Simulation summary

optB88-vdW predicts that Te substituting for P in rock-salt InP (Fm-3m) (1 in 27) (remark: doubtful: it includes the strain energy of another functional's geometry) has a ΔE_sub of -0.4 eV.
hybrid DFT (HSE06) predicts that palladium incorporated on the copper sublattice in Ca3Cu2Al7 (#12) (1-in-6 replacement) has a ΔE_sub of -1.6 eV.
DFT (PBEsol) gives zinc incorporated on the gold sublattice (10-fold site) in MgAu5As (#123) (1-in-20 replacement) a ΔE_sub of -0.2 eV.
PET-OMat-S (machine-learned potential) predicts that indium incorporated on the hafnium sublattice in HfTiTe4 (#74) (1-in-4 replacement) has a ΔE_sub of 2.0 eV.
DFT-LDA gives rhodium incorporated on the nickel sublattice in epsilon-FeSi-type NiSi (1-in-16 replacement) (remark: doubtful: it includes the strain energy of another functional's geometry) a ΔE_sub of -0.7 eV.
HSE06+D3(BJ) gives Ag substituting for Cu in CuC4NH3I (P-1) (1 in 4) (remark: doubtful: it includes the strain energy of another functional's geometry) a ΔE_sub of 0.2 eV.
DFT-LDA predicts that chlorine incorporated on the tellurium sublattice (site 3 of 4) in Cd5ZnTe6 (#146) (1-in-12 replacement) (remark: doubtful: it includes the strain energy of another functional's geometry) has a ΔE_sub of 0.2 eV.
MACE-MPA-0 (machine-learned potential) gives zirconium incorporated on the titanium sublattice (site 3 of 4) in WTi2C2Si (#156) (1-in-16 replacement) a ΔE_sub of 0.4 eV.
DFT (r2SCAN) gives antimony incorporated on the cobalt sublattice in CuCoSnS4 (#74) (1-in-4 replacement) a ΔE_sub of 1.4 eV.
vdW-DF3-opt1 gives As substituting for Sb in Hf3Ti7Ga3Sb3 (P-62m) (1 in 6) a ΔE_sub of -1.1 eV.
SevenNet-0 (machine-learned potential) predicts that C substituting for N in La9In3N2 (P-3m1) (1 in 4) has a ΔE_sub of 2.7 eV.
SCAN+rVV10 gives iridium incorporated on the copper sublattice in Mg2NiCu (#225) (1-in-8 replacement) (remark: doubtful: it includes the strain energy of another functional's geometry) a ΔE_sub of -0.7 eV.
SevenNet-0 (machine-learned potential) predicts that Br substituting for Te (site 1 of 3) in WMoSeTe3 (Pmm2) (1 in 12) (remark: doubtful: it includes the strain energy of another functional's geometry) has a ΔE_sub of 0.2 eV.
hybrid DFT (HSE06) predicts that bismuth incorporated on the titanium sublattice in delta′-Ti2N (1-in-20 replacement) (remark: doubtful: it includes the strain energy of another functional's geometry) has a ΔE_sub of 5.6 eV.
PET-OMat-S (machine-learned potential) gives lithium incorporated on the magnesium sublattice in SrMg2Rh (#63) (1-in-16 replacement) a ΔE_sub of 0.3 eV.
hybrid DFT (HSE06) gives manganese incorporated on the iron sublattice in FePdNi2N (#123) (1-in-6 replacement) (remark: doubtful: it includes the strain energy of another functional's geometry) a ΔE_sub of -0.6 eV.
hybrid DFT (HSE06) predicts that gallium incorporated on the nickel sublattice in wolframite-type NiMoO4 (1-in-4 replacement) (remark: not the ground state; doubtful: it includes the strain energy of another functional's geometry) has a ΔE_sub of -0.1 eV.
rev-vdW-DF2 gives copper incorporated on the palladium sublattice (site 2 of 3) in Zr3Pd4 (#148) (1-in-16 replacement) (remark: doubtful: it includes the strain energy of another functional's geometry) a ΔE_sub of 1.1 eV.
DFT-LDA gives nickel incorporated on the cobalt sublattice in CsCl-type CoAl (1-in-16 replacement) (remark: doubtful: it includes the strain energy of another functional's geometry) a ΔE_sub of 0.1 eV.
DFT (PBEsol) gives cadmium incorporated on the niobium sublattice in Nb3Te4 (#176) (1-in-18 replacement) a ΔE_sub of 1.8 eV.
BEEF-vdW predicts that strontium incorporated on the yttrium sublattice in YRu2CP (#15) (1-in-6 replacement) (remark: doubtful: it includes the strain energy of another functional's geometry) has a ΔE_sub of 1.4 eV.
SOGGA gives palladium incorporated on the silver sublattice in Ag2O3 (#43) (1-in-12 replacement) (remark: doubtful: it includes the strain energy of another functional's geometry) a ΔE_sub of -0.4 eV.
DFT-LDA gives germanium incorporated on the tin sublattice (site 2 of 3) in Sn2Si3 (#119) (1-in-12 replacement) (remark: doubtful: it includes the strain energy of another functional's geometry) a ΔE_sub of -0.2 eV.
r²SCAN+SOC gives titanium incorporated on the tungsten sublattice in Zr2WMo3 (#166) (1-in-4 replacement) a ΔE_sub of 0.0 eV.
PET-OMat-S+D3(BJ) (machine-learned potential) predicts that ruthenium incorporated on the gallium sublattice in zinc-blende GaN (#216) (1-in-16 replacement) has a ΔE_sub of 4.5 eV.
hybrid DFT (HSE06) gives W substituting for Ta in ScGe2TaO8 (I-4) (1 in 4) a ΔE_sub of 4.0 eV.
DFT-LDA predicts that indium incorporated on the lead sublattice (next to 6 Te) in Pb3Sn3SeTe5 (#10) (1-in-6 replacement) has a ΔE_sub of 0.2 eV.
SOGGA predicts that silicon incorporated on the germanium sublattice in Sr2Zn2GeSn (#187) (1-in-4 replacement) (remark: doubtful: it includes the strain energy of another functional's geometry) has a ΔE_sub of 0.3 eV.
hybrid DFT (HSE06) gives phosphorus incorporated on the silicon sublattice in hexagonal WSi2 (1-in-18 replacement) (remark: doubtful: it includes the strain energy of another functional's geometry) a ΔE_sub of 1.4 eV.
DFT (PBEsol) gives nitrogen incorporated on the phosphorus sublattice (site 3 of 4) in Ga2Al5P4As3 (#160) (1-in-16 replacement) a ΔE_sub of 0.1 eV.
MACE-MPA-0+D3(BJ) (machine-learned potential) gives potassium incorporated on the sodium sublattice (site 4 of 4) in Na4MgGe2Se6 (#5) (1-in-8 replacement) a ΔE_sub of 0.0 eV.
hybrid DFT (HSE06) gives Sb substituting for Te (site 1 of 2) in Cu2HgSiSTe3 (Cm) (1 in 12) (remark: doubtful: it includes the strain energy of another functional's geometry) a ΔE_sub of 1.2 eV.